DFT results

Crystal  Symmetry  Case  Method  Result
K2TeI4  I4/mmm, no. 139  -  BEEF-vdW  lowest zone-center optical phonon frequency (negative if imaginary) 21.89 1/cm
aluminum chloride (AlCl3)  R-3, no. 148  at 3 GPa  HSE06+D3(BJ)  theoretical band-gap energy 6.73 eV
MgAs2  I4_122, no. 98  at 1 GPa  mBEEF  mean atomic volume 23.6 Å³ per atom
RhCuAl2  P4/mmm, no. 123  -  HSE06  electronic DOS in a window of about ±0.2 eV centered on the Fermi energy 0.288 states/eV per atom; average v_F 8.693 10⁵ m/s; G_Hill 63.08 GPa; modulus of elasticity (Hill average) 168.2 GPa; polycrystalline Poisson's ratio ν (Hill average) 0.333; polycrystalline longitudinal elastic wave velocity v_l 6.026 km/s